| Compound | Case | Method | Remark | Quadrupole coupling C_Q of ¹⁷O [MHz] |
|---|---|---|---|---|
| a-InGaZnO₄ | O atom (bonded to 2 In, 1 Ga and 1 Zn; 2.92 Å from the defect) at interstitial H (charge -1; as H on metal; nearest metals Zn at 1.6 Å, Zn at 1.7 Å, In at 3.2 Å, In at 3.2 Å and Ga at 3.3 Å) | LAK on r2SCAN geometries | such values missed their lab check; a learned potential made the glass; usually not the lowest form at this charge | -2.84 |